- Ni6SnSe2(100) surface [#107], 5.5 Å thick layer: r2SCAN meta-GGA electron work function 4.67 eV
- iridium, substitutional Er dopant, 1/27 substitution: HSE06 hybrid DFT (remark: doubtful) total spin moment per cell 2.042 μ_B
- Fe4Co(010) surface [#69], 4.0 Å thick layer: optB88-vdW electron work function 4.69 eV
- Fe3N2 [#62]: DFT (PBEsol) cell volume per atom 8.2 Å³/atom
- AgCrO3F [#12], isolated sheet, 2 ML: HSE06+D3 mean NN distance 1.724 Å, z_max − z_min of the atomic positions 12.03 Å, average spacing between neighboring layers 4.950 Å
- YZr2Ga(110) surface [#63], 12.5 Å thick layer: DFT-LDA electron work function 3.39 eV
- RhCoCuAl3 [C2], Au substituting for Rh, 1 in 4: HSE06 hybrid DFT substitutional energy 2.16 eV
- TiRh(010) surface [#63], 9.3 Å thick layer: r2SCAN meta-GGA electron work function 4.16 eV
- SrCu2SiS4 [#121], Sb substitutional on Si, 1/4 substitution: DFT-LDA (remark: doubtful: it includes the strain energy of another functional's geometry) substitutional energy 3.11 eV
- In3Ga5As7Sb [#1], Pb substitutional on Ga (site 2 of 5), 1/10 substitution: r2SCAN+SOC (remark: doubtful: it includes the strain energy of another functional's geometry) substitutional energy 1.45 eV
- HfGeO4 [C2/c], Na substituting for Hf, 1 in 4: HSE06 hybrid DFT substitutional energy 13.32 eV
- Ag2Te3 [#71]: r2SCAN meta-GGA ΔHf 0.03 eV/atom
- MnPd10 [#12]: r2SCAN+rVV10 magnetization M 0.69 μB/atom
- SrCa2Te3 [#71]: DFT (PBEsol) polycrystalline shear wave velocity 2.265 km/s, θD^el 233.6 K
- chalcopyrite cadmium tin arsenide [#122], Zr substitutional on Sn, 1/8 substitution: HSEsol calculated width of the largest electronic gap close to EF 0.643 eV, calculated HOMO-LUMO gap 0.643 eV [lab value: undoped CdSnAs2 (chalcopyrite, I-42d): band gap = 0.26 eV]
- MgHfNi2 [#123]: r2SCAN meta-GGA electronic density of states near the Fermi level (within about 0.4 eV) 0.675 states/eV per atom
- Mg8Au3Bi2 [#65], neutral Au-site vacancy (12-fold site), 26-site supercell, all Δμ = 0 relative to the elemental phases: PET-OMAD-S (machine-learned potential) defect formation enthalpy ΔHf 1.19 eV
- Pb2SeTe [P4/nmm], neutral Pb-on-Se antisite, 32-atom cell: HSE06 hybrid DFT calculated HOMO-LUMO gap 0.000 eV
- LaIn2Sn [#123], Cd substitutional on In, 1/16 substitution: r2SCAN meta-GGA lattice parameter a 4.710 Å, unit-cell parameter c 4.917 Å, average bond length at the dopant site (12 nearest neighbors) 3.364 Å, ΔV_atom/V_atom -0.179 %
- ScHfCo2(110) surface [#123], 4.4 Å thick layer: DFT (PBEsol) calculated bandgap 0.00 eV
- Zr2NbTe6 [#12]: r2SCAN+D3(BJ) ΔHf -0.84 eV/atom
- MoPd6Zn [#123], neutral Zn-site vacancy, 32-site supercell, all Δμ = 0 relative to the elemental phases: HSE06 hybrid DFT (remark: doubtful: it includes the strain energy of another functional's geometry) defect formation enthalpy ΔHf 2.71 eV
- TiAu2Zn2(001) surface [#63], 8.6 Å thick layer: DFT (PBEsol) calculated bandgap 0.00 eV
- CdSnGe2O6 [C2/c], (010) surface, 10.0 Å film: SG4 (remark: doubtful: it includes the strain energy of another functional's geometry) γ_surf 0.33 J/m2